Simulation summary

HfAg4Se2S2 (P-421m) / PBE / mean electron mass: 0.27 m_e
Sb2GaP3 (P3m1), on the lattice of In2GaP3 / PBE / mean distance to the nearest neighbour: 2.449 Å / mean distance from the Sb site to its 4 nearest neighbours: 2.609 Å
Ni3Co3FeMn (R-3m), +0.75% biaxial strain in the (0001) plane / MACE-MPA-0 (machine-learned potential) / volume: 11.4 Å³/atom
Mo3Nb2Hf3N8 (Pm), +3% uniaxial strain along [100] / rVV10 / theoretical band gap: 0.00 eV
GeSi3O8 (P2/m), -2.4% uniaxial strain along [100], other dimensions held / PBEsol / theoretical band gap: 4.17 eV
Al3Co (P4/mmm) / WC / theoretical band gap: 0.00 eV
PdCo2Ru (P4/mmm) / PBE (remark: doubtful) / density of states within about 0.4 eV of the Fermi level: 1.495 states/eV per atom / largest spin moment on one atom: 1.401 μB
InMo3S3 (P63/m) / r²SCAN / shear modulus (Hill average): 19.95 GPa / Young's modulus (Hill average): 51.45 GPa / elastic constant C11: 35.76 GPa / elastic constant C12: 20.17 GPa / elastic constant C13: 20.60 GPa / elastic constant C33: 288.4 GPa